DFT (r2SCAN) gives tetragonal Gd₅In₃O (space group I4/mcm, tetragonal) an electronic density of states at the Fermi level N(EF) of 0.59 per eV per atom.
hybrid DFT (HSE06) gives orthorhombic BaLa₃Mn₄O₁₂ (space group Pmm2, orthorhombic) a theoretical band gap of 0.00 eV.
r2SCAN shifted to the HSE06 gap gives LiYbO2 (space group I41/amd) a direct-transition absorption onset at α = 1 × 10⁴ cm⁻¹ of 4.83 eV, a theoretical onset energy in excess of the band gap Eg of 0.03 eV, a direct-transition absorption onset at α = 10 × 10⁴ cm⁻¹ of 5.18 eV, a direct absorption coefficient at 589 nm of 0.00 per μm and an ideal PCE at 0.5 μm absorber thickness (direct transitions only) of 0.0 %.
DFT (r2SCAN) gives monoclinic Sr₂P₆O₁₇ (space group P2₁, monoclinic) an electron effective mass along b of 0.51 m_0, a conduction-band effective mass at 6° from the normal to the (001) plane of 0.53 m_0 and an electron effective mass in a direction tilted 6 degrees from the a axis of 0.54 m_0.